Task: estimate the HSE06 result for Ba7CaGe8O24 (P1).
Answer: computed energy band gap 5.40 eV